{"formula": "Y₃CuSnSe₇", "sg": "P6₃", "xc": "r²SCAN+rVV10", "max. principal κL (300 K, BTE, r2SCAN) [W/mK]": 0.91}
{"formula": "Ta₃Si₄", "sg": "I4/mmm", "xc": "DFT (r2SCAN)", "attenuation length at a wavelength of 30.4 nm from time-dependent DFT [nm]": 14.3, "attenuation length at a wavelength of 58.4 nm from time-dependent DFT [nm]": 23.7, "reflectance at a wavelength of 30.4 nm from time-dependent density functional theory [%]": 0.73, "reflectance at a wavelength of 58.4 nm from time-dependent density functional theory [%]": 30.1}
{"formula": "Na3BiMg2O6", "sg": "C2/m", "case": "(131) surface", "xc": "r²SCAN+rVV10", "ionization potential [eV]": 4.83}
{"formula": "TiCuIn", "sg": "Cmcm", "xc": "DFT (r2SCAN)", "planar-surface αs [%]": 47, "visible light transmittance of a film 10 nm thick [%]": 25, "plasmonic figure of merit −ε′/ε″ at 633 nm": 0.00, "reflectivity R(λ = 633 nm) [%]": 51, "imaginary part of the interband dielectric function averaged over 800–2500 nm": 32.4, "spectrally averaged (700–1350 nm) volume-normalised absorption of a small nanosphere in water [μm² per μm³]": 5.3}
{"formula": "MgHgTe2", "sg": "R3m", "xc": "an optimally tuned hybrid with spin-orbit coupling", "calculated band-gap energy [eV]": 1.12}
{"formula": "BaVTeO₆", "sg": "P-31c", "xc": "r²SCAN+rVV10", "maximum local magnetic moment [μ_B]": 0.77, "magnetization [T]": 0.00, "lowest energy among non-FM spin configurations, referenced to FM [meV per magnetic atom]": -10}
{"formula": "La3Mg4Si4", "sg": "Immm", "xc": "DFT (r2SCAN)", "cell volume per atom [Å^3/atom]": 23.5}
{"formula": "AgCdInS₃", "sg": "Cc", "xc": "r²SCAN+rVV10", "calculated band-gap energy [eV]": 0.74}
{"formula": "YTa₂N₄", "sg": "Cmcm", "xc": "DFT-PBEsol", "resistivity of a square wire of width 8 nm at 300 K [μΩ cm]": 76.5}
{"formula": "GdO(NO₃)", "sg": "Aem2", "xc": "hybrid DFT (HSE06)", "magnetic moment [μ_B/atom]": 0.00}
{"formula": "Zr₈N₅", "sg": "P-4m2", "xc": "DFT (r2SCAN)", "ρ_calc [g/cm3]": 6.82, "E_compound − E_competing phases [meV per atom]": 31, "E_coh [eV per atom]": 6.86, "density of states at the Fermi energy [per eV per atom]": 0.44}
{"formula": "Nb₄MoMn", "sg": "P4/mmm", "case": "(101)-oriented surface, no spin", "xc": "DFT (r2SCAN)", "work function [eV]": 3.52}
{"formula": "CuNbO₃F", "sg": "P-1", "case": "temperature: 300", "xc": "Boltzmann equation in the hybrid HSE06", "mean fractional phonon linewidth ⟨Γ/ω⟩ at T = 300 K from HSE06 [%]": 2.2, "relative coherence contribution to the lattice thermal conductivity at 300 K (HSE06) [%]": 7.30}
{"formula": "YGe₃", "sg": "Cmcm", "case": "(170)-oriented surface", "xc": "DFT-PBEsol", "surface formation energy [J/m^2]": 1.05}
{"formula": "ilmenite-type MgSnO₃", "xc": "PBEsol-1/2", "direct–fundamental bandgap difference ΔEg (PBEsol-1/2) [eV]": 0.19}
{"formula": "Fe2WO6", "sg": "Pbcn", "xc": "HSE06, on the structure from r²SCAN+U", "electronic part of the relative permittivity (εel)": 6.13}